Calculated properties

Calculations on LiIr2AgO6 in R3 ([11-20] axis strained uniaxially by +1%) with vdW-DF-cx yield a density of states N(E) averaged over approximately EF ± 0.2 eV of 0.635 states/eV per atom.
Calculations on Ti2WAl3 in Cmmm with DFT-HSE06 yield a calculated band gap of 0.00 eV.
Calculations on V5OsSi2 in P-4m2 with DFT-HSE06 yield a density of states N(E) averaged over approximately EF ± 0.2 eV of 0.345 states/eV per atom.
With DFT-r2SCAN, we obtain for ordered Sn0.6Ge0.1Si0.3 in R3m ((0001) plane strained biaxially by +1.5%) an elastic strain energy of 4.399 meV atom⁻¹ and a mean in-plane stress σ∥ (positive = tensile) of 1.667 GPa.